formula  symmetry  method  result
CuSe2Br  P21/c  a calculation of effective masses (r²SCAN on HSE06+D3's structure, without spin-orbit coupling)  average hole effective mass 1.57 m₀; electron density-of-states effective mass 3.56 m₀; electron effective mass in the lightest direction 1.35 m₀; heaviest principal electron mass 5.17 m₀; energy separation to the next conduction band at the CBM 0.77 eV; hole DOS mass 2.71 m₀
orthorhombic Ag2Se4SiSr  No. 23  r²SCAN, averaged at 300 K  average hole effective mass 0.363 m₀